First-principles data

Calculations on tetragonal WCoIrRh (space group I-4m2, #119) with PBEsol yield a density of states within about 0.2 eV of the Fermi level of 0.786 states/eV per atom, a mean Fermi velocity of 3.601 10⁵ m/s, a spin polarisation near the Fermi level of -16.01 %, a shear modulus (Hill average) of 166.9 GPa, a Young's modulus (Hill average) of 425.7 GPa and an elastic constant C11 of 454.9 GPa.
Calculations on orthorhombic WAlS₄ (space group Cmmm, #65) (+5.4% shear deformation between [100] and [001]) with optB88-vdW yield a density of states within about 0.2 eV of the Fermi level of 0.608 states/eV per atom, an energy relative to the unstrained cell of 10.80 meV/atom and a shear stress of 3.294 GPa.
With HISS, we obtain for B19′ NiTi (+2% [100] uniaxial strain) a density of states within about 0.2 eV of the Fermi level of 0.288 states/eV per atom and a mean Fermi velocity of 4.356 10⁵ m/s.
Calculations on orthorhombic CdPtSn₂O₆ (space group Cmmm, #65) (under 3 GPa pressure) with r2SCAN yield a density of states within about 0.2 eV of the Fermi level of 0.058 states/eV per atom.
With r2SCAN+D3(BJ)-ATM, we obtain for tetragonal Zn₂PS₄ (space group I-42m, #121) a density of states within about 0.2 eV of the Fermi level of 0.447 states/eV per atom.
Calculations on tetragonal Sr₂Cu (space group I4/mmm, #139) with r2SCAN+SOC (remark: doubtful) yield a density of states within about 0.2 eV of the Fermi level of 0.892 states/eV per atom and a mean Fermi velocity of 4.252 10⁵ m/s.
With PBEsol, we obtain for rhombohedral ZnSi (space group R-3m, #166) a density of states within about 0.2 eV of the Fermi level of 0.360 states/eV per atom, a Drude plasma energy (mean over directions) of 11.95 eV, a Drude plasma energy (in the basal plane) of 12.15 eV, a Drude plasma energy (along c) of 11.54 eV, a resistivity times mean free path, ρλ (mean over directions) of 5.251 10⁻¹⁶ Ω m² and a resistivity times mean free path, ρλ (in the basal plane) of 5.059 10⁻¹⁶ Ω m².
Calculations on orthorhombic MgSc₂Co₂ (space group Immm, #71) (under 1.5 GPa pressure) with r2SCAN yield a density of states within about 0.2 eV of the Fermi level of 0.573 states/eV per atom.
With mBEEF, we obtain for hexagonal LuTaN₂ (space group P6₃/mmc, #194) a density of states within about 0.2 eV of the Fermi level of 0.013 states/eV per atom.
Calculations on hexagonal Zr₂S (space group P6₃/mmc, #194) (+1.5% [0001] uniaxial strain) with GFN1-xTB (tight binding) yield a density of states within about 0.2 eV of the Fermi level of 4.159 states/eV per atom, an energy relative to the unstrained cell of 2.548 meV/atom and a uniaxial stress, positive in tension of 1.520 GPa.
Calculations on cubic V₃W₅ (space group Im-3m, #229) (under biaxial strain of +0.75% in the (110) plane) with PBEsol yield a density of states within about 0.2 eV of the Fermi level of 0.548 states/eV per atom, an energy relative to the unstrained cell of 2.219 meV/atom and a mean in-plane stress, positive in tension of 3.162 GPa.
With r2SCAN, we obtain for Al4NAs3 (space group Amm2) (+1.5% biaxial strain in the (001) plane, other dimensions held) (remark: doubtful: the average over energy may be far from the value at the Fermi level itself, and can even change the other way) a density of states within about 0.2 eV of the Fermi level of 0.078 states/eV per atom.